DFT results

Within SCAN+rVV10, C₈H₉NOS (P-1) (remark: doubtful) is found to have a hole mass (harmonic mean over directions) of 3.180 m_e.